{"compound": "AlIr6Cd5", "space_group": "Immm, no. 71", "method": "r2SCAN", "crystal density [g/cm^3]": 15.02, "average nearest-neighbor distance [Å]": 2.651, "lattice parameter along the a axis [Å]": 4.452, "b [Å]": 6.474, "c [Å]": 13.37, "mean distance between the Cd site and its first-shell neighbors [Å]": 2.903}
{"compound": "Co3Ag7", "space_group": "C2/m", "method": "PBEsol", "crystal density [g/cm^3]": 10.28, "average nearest-neighbor distance [Å]": 2.628, "lattice parameter along the a axis [Å]": 14.27, "b [Å]": 3.782, "c [Å]": 5.658, "lattice parameter β (conventional cell) [deg]": 99.78}
{"compound": "Ni2Ir3", "space_group": "R-3m, no. 166", "method": "r2SCAN", "crystal density [g/cm^3]": 17.66, "average nearest-neighbor distance [Å]": 2.584, "lattice parameter along the a axis [Å]": 2.675, "c [Å]": 31.58, "mean distance d_avg of the 12 nearest atoms from the Ni site [Å]": 2.630}
{"compound": "Ni3Al3Co4", "space_group": "P3m1, no. 156", "method": "r2SCAN", "crystal density [g/cm^3]": 6.980, "average nearest-neighbor distance [Å]": 2.443, "lattice parameter along the a axis [Å]": 2.606, "c [Å]": 19.94, "mean distance d_avg of the 12 nearest atoms from the Al site [Å]": 2.594}
{"compound": "SbOBr2I", "space_group": "C2/m, no. 12", "method": "rev-vdW-DF2", "crystal density [g/cm^3]": 4.996, "average nearest-neighbor distance [Å]": 2.415, "lattice parameter along the a axis [Å]": 13.59, "b [Å]": 3.886, "c [Å]": 11.85, "lattice parameter β (conventional cell) [deg]": 115.6}
{"compound": "In4Ni4Ru3FeMn4", "space_group": "P-43m, no. 215", "method": "r2SCAN", "crystal density [g/cm^3]": 9.194, "average nearest-neighbor distance [Å]": 2.637, "lattice parameter along the a axis [Å]": 6.126, "mean distance d_avg of the 14 nearest atoms from the In site [Å]": 2.829}
{"compound": "Pt5Y", "space_group": "Cm, no. 8", "method": "PBEsol", "crystal density [g/cm^3]": 17.34, "average nearest-neighbor distance [Å]": 2.720, "lattice parameter along the a axis [Å]": 9.073, "b [Å]": 5.257, "c [Å]": 5.229, "lattice parameter β (conventional cell) [deg]": 125.2}
{"compound": "HgPb4S3Se2", "space_group": "I4/mmm, no. 139", "method": "r2SCAN", "crystal density [g/cm^3]": 7.814, "average nearest-neighbor distance [Å]": 2.746, "lattice parameter along the a axis [Å]": 4.300, "c [Å]": 29.51, "mean distance d_avg of the 6 nearest atoms from the Hg site [Å]": 2.920}
{"compound": "Se3S", "space_group": "C2, no. 5", "system": "C2 ordered phase, 50% dissimilar pairs", "method": "HSE06+D3", "crystal density [g/cm^3]": 3.583, "average nearest-neighbor distance [Å]": 2.193, "lattice parameter along the a axis [Å]": 13.35, "b [Å]": 5.601, "c [Å]": 8.780, "lattice parameter β (conventional cell) [deg]": 130.5}
{"compound": "YAuOTe", "space_group": "Cmme", "method": "HSE06", "crystal density [g/cm^3]": 8.543, "average nearest-neighbor distance [Å]": 2.473, "lattice parameter along the a axis [Å]": 5.690, "b [Å]": 5.714, "c [Å]": 10.27, "mean distance d_avg of the 2 nearest atoms from the Te site [Å]": 2.674}
{"compound": "Cu2Ni2Co", "space_group": "Imm2, no. 44", "method": "r2SCAN", "crystal density [g/cm^3]": 9.212, "average nearest-neighbor distance [Å]": 2.463, "lattice parameter along the a axis [Å]": 2.479, "b [Å]": 3.564, "c [Å]": 12.38, "mean distance d_avg of the 12 nearest atoms from the Co site [Å]": 2.490}
{"compound": "VLi3Se4", "space_group": "Imm2, no. 44", "method": "PBEsol", "crystal density [g/cm^3]": 3.288, "average nearest-neighbor distance [Å]": 2.363, "lattice parameter along the a axis [Å]": 6.917, "b [Å]": 9.368, "c [Å]": 12.09, "mean distance between the Li site and its first-shell neighbors [Å]": 2.739}
{"compound": "MoW2ZrC4", "space_group": "C2/m, no. 12", "method": "r2SCAN", "crystal density [g/cm^3]": 11.35}
{"compound": "CSe2", "space_group": "Pa-3, no. 205", "method": "HSE06+D3", "crystal density [g/cm^3]": 2.726, "average nearest-neighbor distance [Å]": 1.687, "lattice parameter along the a axis [Å]": 7.454, "mean distance between the Se site and its first-shell neighbors [Å]": 1.687}
{"compound": "PdCo4Pt", "space_group": "P3m1, no. 156", "method": "PBEsol", "crystal density [g/cm^3]": 12.24, "average nearest-neighbor distance [Å]": 2.469, "lattice parameter along the a axis [Å]": 2.603, "c [Å]": 12.41, "mean distance d_avg of the 12 nearest atoms from the Pt site [Å]": 2.673}
{"compound": "RuSc6S2", "space_group": "P-62m, no. 189", "method": "r2SCAN", "crystal density [g/cm^3]": 4.239, "average nearest-neighbor distance [Å]": 2.742, "lattice parameter along the a axis [Å]": 7.259, "c [Å]": 3.734, "mean distance d_avg of the 9 nearest atoms from the S site [Å]": 2.846}
{"compound": "YInSe2", "space_group": "Cmme, no. 67", "method": "r2SCAN", "crystal density [g/cm^3]": 5.851, "average nearest-neighbor distance [Å]": 3.048, "lattice parameter along the a axis [Å]": 7.258, "b [Å]": 15.51, "c [Å]": 3.649, "mean distance d_avg of the 7 nearest atoms from the Se site [Å]": 3.076}
{"compound": "C2H6I5SeTa", "space_group": "Cmc21, no. 36", "method": "r2SCAN+D3(BJ)", "crystal density [g/cm^3]": 4.128, "average nearest-neighbor distance [Å]": 1.789, "lattice parameter along the a axis [Å]": 9.171, "b [Å]": 12.95, "c [Å]": 12.53, "mean distance between the I site and its first-shell neighbors [Å]": 2.706}
{"compound": "NiSn4", "space_group": "P3121", "method": "r2SCAN", "crystal density [g/cm^3]": 7.734, "average nearest-neighbor distance [Å]": 2.736, "lattice parameter along the a axis [Å]": 6.769, "c [Å]": 8.662, "mean distance d_avg of the 8 nearest atoms from the Ni site [Å]": 2.745}
{"compound": "Cd3AsCl3", "space_group": "Pm", "method": "r2SCAN", "crystal density [g/cm^3]": 3.936, "average nearest-neighbor distance [Å]": 2.551, "lattice parameter along the a axis [Å]": 7.030, "b [Å]": 4.483, "c [Å]": 7.032, "mean distance d_avg of the 4 nearest atoms from the Cd site [Å]": 2.607}
{"compound": "ZrCu2Cs2Te4", "space_group": "C2, no. 5", "method": "r2SCAN", "crystal density [g/cm^3]": 5.278, "average nearest-neighbor distance [Å]": 2.905, "lattice parameter along the a axis [Å]": 12.63, "b [Å]": 12.62, "c [Å]": 8.478, "lattice parameter β (conventional cell) [deg]": 112.1}
{"compound": "HfSeBr2", "space_group": "R3m", "method": "HSE06", "crystal density [g/cm^3]": 5.343, "average nearest-neighbor distance [Å]": 2.614, "lattice parameter along the a axis [Å]": 4.791, "c [Å]": 19.57, "mean distance d_avg of the 6 nearest atoms from the Br site [Å]": 3.030}
{"compound": "FeCo5Ge2", "space_group": "I4/mmm", "method": "PBEsol", "crystal density [g/cm^3]": 9.214, "average nearest-neighbor distance [Å]": 2.430, "lattice parameter along the a axis [Å]": 4.019, "c [Å]": 11.06, "mean distance d_avg of the 8 nearest atoms from the Ge site [Å]": 2.429}
{"compound": "SnZnSr", "space_group": "P-6m2, no. 187", "method": "r2SCAN", "crystal density [g/cm^3]": 5.259, "average nearest-neighbor distance [Å]": 2.934, "lattice parameter along the a axis [Å]": 4.544, "c [Å]": 4.799, "mean distance d_avg of the 3 nearest atoms from the Zn site [Å]": 2.623}